LaMnAu2 (P4/mmm, #123) (+1% biaxial strain in the (001) plane) was studied in PET-OMat-S (machine-learned potential), where its strain energy equals 0.953 meV/atom and its direction-averaged in-plane stress σ_ip (positive for tension) equals 0.709 GPa.

Within PBEsol, SrIn2As2 (P63/mmc) (-3.6% uniaxial strain along [11-20], other dimensions held) is found to have a strain energy of 11.29 meV/atom and a uniaxial stress σ (positive in tension) of -3.650 GPa.

W2MoN3 (P3m1, #156) (+1% biaxial strain in the (0001) plane) was studied in AM05 (remark: doubtful), where its strain energy equals 3.112 meV/atom.

Cr2WMoN4 (P3m1, #156) (-2% biaxial strain in the (0001) plane) was studied in SevenNet-l3i5 (machine-learned potential), where its strain energy equals 15.74 meV/atom and its direction-averaged in-plane stress σ_ip (positive for tension) equals -13.82 GPa.

A nanosheet of BiSbSe3 (+2.4% biaxial strain in its plane) was studied in r2SCAN, where its strain energy equals 8.976 meV/atom and its average in-plane stress (tensile positive) equals 2.055 N/m.

Within MACE-MPA-0 (machine-learned potential), Sn5Si3 (P3m1, #156) (+0.75% biaxial strain in the (0001) plane) is found to have a strain energy of 0.889 meV/atom and a direction-averaged in-plane stress σ_ip (positive for tension) of 0.644 GPa.

A nanosheet of Sb2S3 (+0.8% uniaxial strain along a shortest lattice vector) was studied in PBE, where its strain energy equals 0.278 meV/atom and its in-plane uniaxial stress (+ tensile, − compressive) equals 0.570 N/m.

Within PBE+D3(BJ), Cs2HgF4 (I4/mmm, #139) (+1.5% biaxial strain in the (001) plane) is found to have a strain energy of 1.866 meV/atom and a direction-averaged in-plane stress σ_ip (positive for tension) of 0.847 GPa.